Q: What does r2SCAN+rVV10 on r2SCAN geometries give for cleavage through a sheet of interstitial N in the (100) plane of Cu (space group Fm-3m) (3.92 N per nm² or 1 per 4 primitive cells of the plane, neutral cell, cut between atomic planes 1.79 Å apart) (remark: not checked against measurements)?
A: The change in the relaxed work of separation per N atom (its segregation energy from the crystal to the new surface, negative if it embrittles) is -1.69 eV, the relative change in the relaxed work of separation (from the pure crystal's) is -26.0 % and the relaxed work of separation (both faces together) is 3.01 J/m².